Computed values

a free-standing (100) film of 6 cation layers cut from monoclinic (P21/c) Hf0.5Zr0.5O2, Hf and Zr in alternate planes, with 1 × (O replaced by 2 F) on each face per 27 Å² cell by r2SCAN on r2SCAN+rVV10 geometries (remark: not checked against measurements) -> surface energy γ (mean of both faces, relative to the crystal and free HF and H2O at 0 K) 0.37 J m-2, energy measured from bulk monoclinic (P21/c) and reservoirs of free HF and H₂O at 0 K 105.1 meV per cation, total-energy change per oxygen atom of the bare film replaced by 2 F, with uptake of HF and release of H₂O (exothermic if negative) -2.514 eV, magnitude of the vacuum-level step across the film 0.11 eV
a free-standing (111) film of 5 cation layers cut from polar orthorhombic (Pca21) HfO2, polar axis c, with 1 × (NH2⁻ added on the positive face and H⁺ added on the negative face) per 45 Å² cell by LDA on r2SCAN+rVV10 geometries (remark: not checked against measurements) -> surface energy γ (mean of both faces, relative to the crystal and free NH3 at 0 K) 1.24 J m-2, total energy referenced to the bulk monoclinic (P21/c) crystal and isolated NH₃ molecules at T = 0 K 396.3 meV per cation, total energy of the corresponding bulk phase relative to the bulk m-phase (P21/c) 48.6 meV per cation, reaction energy relative to the bare film per pair of charges added to the surfaces, with uptake of NH₃ (negative if favorable) -2.402 eV
isolated slab with 6 metal-atom layers built from bulk ferroelectric Pca21 ZrO₂ in the (101) orientation, polar axis c, with 1 × (F⁻ added on the positive face and O replaced by F on the negative face) per 37 Å² cell by PBEsol on r2SCAN+rVV10 geometries (remark: not checked against measurements) -> surface energy γ (mean of both faces, relative to the crystal and free HF and H2O at 0 K) 0.95 J m-2, energy measured from bulk monoclinic (P21/c) and reservoirs of free HF and H₂O at 0 K 420.8 meV per cation, total energy of the corresponding bulk phase relative to the bulk m-phase (P21/c) 52.3 meV per cation, energy of reaction of HF with the clean slab to give surface charges and H₂O, per charge pair (negative if downhill) -3.448 eV, E_vac(P+ face) − E_vac(P− face) -0.73 eV
unsupported 6-cation-layer slab model of the rutile (P42/mnm) TiO₂ (101) surface, 2×1 cell, with 5 HF taken up on each face per 50 Å² cell by r2SCAN+rVV10 (remark: not checked against measurements) -> surface energy γ (mean of both faces, relative to the crystal and free HF at 0 K) -1.14 J m-2, ΔE_ads per HF vs. the bare slab (exothermic if negative) -1.621 eV
HfSi (Pnma), (100) surface, outer planes as cut: Hf/Si/Si/Hf at depths of 0.0/0.9/1.5/2.4 Å, axes: 6.9 × 3.8 × 5.2 Å by rev-vdW-DF2 (remark: not checked against measurements) -> surface energy γ 2.65 J m-2
Cu (Fm-3m), (401) surface plane, unreconstructed, vicinal to (100) by RPBE on rescaled PBEsol geometries (remark: not checked against measurements) -> surface energy γ 1.32 J m-2; vs experiment: Cu (Fm-3m): mean surface energy = 1.65 J/m² (solid-vapor)
tantalum silicide (TaSi₂) (P6₄22), (10-12) surface plane, outer planes as cut: Ta/Ta/Si/Si at depths of 0.0/0.4/0.5/0.8 Å by RPBE//rev-vdW-DF2 (remark: not checked against measurements; the surface reconstructs far from this termination) -> surface energy γ (at mid-range chemical potentials) 2.53 J m-2
Mo5Si3 (I4/mcm), (110) surface, outer planes as cut: Mo2/Si/Mo2/Si2 at depths of 0.0/0.9/1.0/2.1 Å, axes: 9.7 × 9.7 × 4.9 Å by rev-vdW-DF2 (remark: not checked against measurements) -> surface energy γ (at mid-range chemical potentials) 3.33 J m-2, surface energy γ (Si-poor limit) 3.31 J m-2, surface energy γ (Si-rich limit) 3.35 J m-2